DFT results

formula & space group & functional & theoretical direct band gap [eV] \\
\hline
Ag$_2$EuSe$_4$Si & I222 & r2SCAN+rVV10 & 0.39 \\